DFT results

Within ωB97M-V/SMD//B3LYP-D4, the aqueous oxidation of the Si-Si bond of Si(OSiH3)(SiH3)(OH)-SiH3 (a cluster model of silicon with oxygen) by peracetic acid (1 M etchant, +3 explicit H2O, multi-step oxidation) (remark: this method missed its lab check) is found to have a reactant complex (RC) electronic energy relative to infinitely separated reactants of -45.2 kJ/mol, a ΔE_el(separated reactants → TS1, Si–O formation + 3 H transfers) of 13.3 kJ/mol, an electronic energy change on forming the intermediate adduct from the isolated reactants of -16.3 kJ/mol, an electronic energy of the second transition state relative to the separated reactants (Si-O forms, Si-Si breaks, O-O breaks and 2 H transfers) of 23.9 kJ/mol and a relative electronic energy of the product complex (separated reactants set to zero) of -605.2 kJ/mol. Within ωB97M-V/SMD//B3LYP-D4, the wet-etch step in which aqueous HF2⁻ breaks the Sn-O bond of the SnO2 cluster model Sn(OH)3-OSn(OH)3 (1 further explicit water, etchant at 1 mol/L, a path on which the metal first binds the new group) (remark: this method missed its lab check; includes the metal's uptake of water; the metal may hold too few waters; with so few waters the separated reactants lie too high, so the etchant seems too reactive; forms with a further bridge, which can be much lower, were left out) is found to have a reactant complex (RC) electronic energy relative to infinitely separated reactants of -83.5 kJ/mol, an electronic energy of the first saddle point (Sn–F bond formation) measured from the separated reactants of -81.8 kJ/mol, a ΔE_elec(separated reactants → IM1, bond unbroken, new metal-bound group other than H2O) of -134.0 kJ/mol, an electronic energy of the second transition state (hydrogen transfer) with respect to the isolated reactants of -124.1 kJ/mol, an electronic energy of IM2 (uncleaved, with a new non-water group attached to the metal) relative to the sum of the isolated reactant energies of -148.8 kJ/mol and an electronic energy of the third transition state relative to the separated reactants (Sn-F forms and H transfer) of -136.7 kJ/mol. Within ωB97M-V/SMD//B3LYP-D4, the aqueous cleavage of the Si-N bond of SiF2-NH in the ring SiF2NH(SiH2NH)2 (a cluster model of silicon nitride) by F⁻ (associative pathway, 3 additional explicit waters, etchant concentration 1 mol/L) (remark: this method missed its lab check) is found to have a reactant complex (RC) electronic energy relative to infinitely separated reactants of -34.9 kJ/mol, a relative electronic energy of TS1 (Si–O formation and H transfer, separated reactants set to zero) of -6.1 kJ/mol, a relative electronic energy of the first intermediate (adduct, separated reactants = 0) of -47.9 kJ/mol, an electronic energy of the second transition state (2 hydrogen transfers) with respect to the isolated reactants of -11.8 kJ/mol, a relative electronic energy of the second intermediate (adduct, separated reactants set to zero) of -71.3 kJ/mol and a TS3 electronic energy referenced to the free reactants (Si-F bond-forming step) of -35.9 kJ/mol. Within ωB97M-V/SMD//B3LYP-D4, the aqueous cleavage of the Ge-Ge bond of Ge(GeH3)(OH)2-GeH3 (a cluster model of germanium) by HF with HCl (associative reaction path, 1 M etchant as a preformed complex, 3 added explicit waters) (remark: this method missed its lab check) is found to have a reactant complex (RC) electronic energy relative to infinitely separated reactants of -65.6 kJ/mol, a ΔE_el(separated reactants → TS1, Ge–F formation + 3 H transfers) of -47.1 kJ/mol, a relative electronic energy of the first intermediate (adduct, separated reactants = 0) of -67.3 kJ/mol, an electronic energy of the second transition state relative to the separated reactants (Ge-Ge breaks and 2 H transfers) of 64.3 kJ/mol, an electronic energy ΔE of intermediate 2 (after bond scission, with a new group bound to the centre) referenced to the free reactants of 61.0 kJ/mol and a TS3 electronic energy relative to the sum of the isolated reactant energies (2-fold H transfer) of 70.1 kJ/mol. Within ωB97M-V/SMD//B3LYP-D4, the aqueous cleavage of the Si-O bond of Si(OPO(OH)2)(OSiH3)2-OSiH3 (a cluster model of SiO2) by water (helped by H3PO4) (3 further explicit waters, etchant at 1 mol/L, associative path) (remark: this method missed its lab check) is found to have a reactant complex (RC) electronic energy relative to infinitely separated reactants of -70.2 kJ/mol, an electronic energy of the first saddle point (Si–O bond formation) measured from the separated reactants of -41.8 kJ/mol, a relative electronic energy of the first intermediate (adduct, separated reactants = 0) of -44.4 kJ/mol, an electronic energy of the second transition state (2 hydrogen transfers) with respect to the isolated reactants of -23.3 kJ/mol, a relative electronic energy of the second intermediate (adduct, separated reactants set to zero) of -36.6 kJ/mol and an E_el(INT3, adduct) − E_el(separated reactants) of -33.0 kJ/mol. the wet-etch step in which aqueous OH⁻ breaks the Si-O bond of the SiO2 cluster model SiF3-OSi(OH)3 (associative pathway, 3 additional explicit waters, etchant concentration 1 mol/L) was studied in ωB97M-V/SMD//B3LYP-D4 (remark: this method missed its lab check), where its reactant complex (RC) electronic energy relative to infinitely separated reactants equals -105.2 kJ/mol, its relative electronic energy of the first intermediate (adduct, separated reactants = 0) equals -177.6 kJ/mol, its relative electronic energy of TS2 (Si–O bond forming, separated reactants = 0) equals -142.5 kJ/mol, its relative electronic energy of the second intermediate (adduct, separated reactants set to zero) equals -154.8 kJ/mol, its electronic energy of the third transition state relative to the separated reactants (Si-O breaks and 3 H transfers) equals -107.0 kJ/mol and its relative electronic energy of the product complex (separated reactants set to zero) equals -168.3 kJ/mol. Within ωB97M-V/SMD//B3LYP-D4, the aqueous cleavage of the Si-N bond of Si(NHSiH3)2F-NHSiH3 (a cluster model of silicon nitride) by H3PO4 (3 further explicit waters, etchant at 1 mol/L, associative path) (remark: this method missed its lab check) is found to have a reactant complex (RC) electronic energy relative to infinitely separated reactants of -35.6 kJ/mol, an electronic energy of the first saddle point (Si–O bond formation) measured from the separated reactants of -22.9 kJ/mol, a relative electronic energy of the first intermediate (adduct, separated reactants = 0) of -44.7 kJ/mol, an electronic energy of the second transition state (hydrogen transfer) with respect to the isolated reactants of -31.9 kJ/mol, a relative electronic energy of the second intermediate (adduct, separated reactants set to zero) of -80.3 kJ/mol and an E_el(INT3, adduct) − E_el(separated reactants) of -82.9 kJ/mol. Within ωB97M-V/SMD//B3LYP-D4, the aqueous cleavage of the Si-O bond of Si(OH)3-OB(OH)2 (a cluster model of borosilicate glass) by F⁻ (3 further explicit waters, etchant at 1 mol/L, associative path) (remark: this method missed its lab check) is found to have a reactant complex (RC) electronic energy relative to infinitely separated reactants of -70.7 kJ/mol, an electronic energy of the first saddle point (Si–F bond formation) measured from the separated reactants of -44.9 kJ/mol, an electronic energy change on forming the intermediate adduct from the isolated reactants of -76.9 kJ/mol, an electronic energy of the silicon–oxygen bond cleavage transition state (TS2) referenced to the infinitely separated reactants of -36.4 kJ/mol and a relative electronic energy of the product complex (separated reactants set to zero) of -60.4 kJ/mol. the aqueous cleavage of the Si-O bond of Si(OH)F2-OSiH3 (a cluster model of SiO2) by OH⁻ with N(CH3)4⁺ (3 further explicit waters, etchant at 1 mol/L, its parts already together, associative path) was studied in ωB97M-V/SMD//B3LYP-D4 (remark: this method missed its lab check), where its reactant complex (RC) electronic energy relative to infinitely separated reactants equals -110.2 kJ/mol, its ΔE_el(separated reactants → TS1, Si–O formation + 2 H transfers) equals -60.7 kJ/mol, its electronic energy change on forming the intermediate adduct from the isolated reactants equals -140.9 kJ/mol, its electronic energy of the silicon–oxygen bond cleavage transition state (TS2) referenced to the infinitely separated reactants equals -79.7 kJ/mol and its relative electronic energy of the product complex (separated reactants set to zero) equals -109.9 kJ/mol. Within ωB97M-V/SMD//B3LYP-D4, the aqueous cleavage of the Si-F bond of Si(OH)F2-F by water (3 further explicit waters, in pure water, associative path) (remark: this method missed its lab check) is found to have a reactant complex (RC) electronic energy relative to infinitely separated reactants of -32.7 kJ/mol, an electronic energy of the first saddle point (Si–O bond formation) measured from the separated reactants of -30.5 kJ/mol, a relative electronic energy of the first intermediate (adduct, separated reactants = 0) of -43.5 kJ/mol, an electronic energy of the second transition state (hydrogen transfer) with respect to the isolated reactants of -37.1 kJ/mol, a relative electronic energy of the second intermediate (adduct, separated reactants set to zero) of -53.1 kJ/mol and an electronic energy of the silicon–fluorine bond cleavage transition state (TS3) referenced to the infinitely separated reactants of -12.4 kJ/mol. the aqueous oxidation of the Ge-Si bond of GeH(GeH3)(SiH3)-SiH3 (a cluster model of SiGe) by peracetic acid (3 further explicit waters, etchant at 1 mol/L, one-step oxidation) was studied in ωB97M-V/SMD//B3LYP-D4 (remark: this method missed its lab check), where its reactant complex (RC) electronic energy relative to infinitely separated reactants equals -34.8 kJ/mol, its electronic energy of the transition state relative to the separated reactants (Ge-O forms, Si-O forms, Ge-Si breaks, O-O breaks and H transfer) equals 53.7 kJ/mol and its relative electronic energy of the product complex (separated reactants set to zero) equals -459.6 kJ/mol. Within ωB97M-V/SMD//B3LYP-D4, HF-induced splitting of Ti(OH)2F-OTi(OH)3 (TiO2 model cluster) at its Ti–O bond with H3O⁺ as co-reactant under aqueous conditions (via initial addition of the incoming ligand to the metal, 1 M etchant as a preformed complex, 3 added explicit waters) (remark: this method missed its lab check; includes the metal's uptake of water; the metal may hold too few waters; forms with a further bridge, which can be much lower, were left out) is found to have a reactant complex (RC) electronic energy relative to infinitely separated reactants of -90.6 kJ/mol, a ΔE_elec(separated reactants → IM1, bond unbroken, new metal-bound group other than H2O) of -157.5 kJ/mol, an electronic energy of the second transition state (hydrogen transfer) with respect to the isolated reactants of -112.2 kJ/mol, an electronic energy of IM2 (uncleaved, with a new non-water group attached to the metal) relative to the sum of the isolated reactant energies of -127.2 kJ/mol, an electronic energy of the titanium–oxygen bond cleavage transition state (TS3) referenced to the infinitely separated reactants of -91.3 kJ/mol and a relative electronic energy of the product complex (separated reactants set to zero) of -118.9 kJ/mol.